Calculated properties

- AlBP$_{2}$ (P3m1), +1% axial strain in the [1$\bar{1}$00] direction: MS1 total energy per atom referenced to zero strain 0.938 meV atom⁻¹, axial stress under uniaxial loading (tensile positive) 1.915 GPa
- silver zinc phosphate (I$\bar{4}$), under biaxial strain of +1.6% in the (001) plane, other dimensions fixed: DFT (PBEsol) total energy per atom referenced to zero strain 3.184 meV atom⁻¹, average of the two in-plane principal stresses (tension taken as positive) 2.588 GPa
- ordered In$_{0.8}$Al$_{0.2}$P$_{0.8}$As$_{0.2}$ (Imm2), biaxially strained by +1.5% in the (010) plane: r2SCAN meta-GGA total energy per atom referenced to zero strain 4.856 meV atom⁻¹, average of the two in-plane principal stresses (tension taken as positive) 2.038 GPa
- magnesiocoulsonite (MgV$_{2}$O$_{4}$), +0.8% axial strain in the [001] direction: SevenNet-0 (machine-learned potential) (remark: not the ground state) total energy per atom referenced to zero strain -0.016 meV atom⁻¹, axial stress under uniaxial loading (tensile positive) -0.023 GPa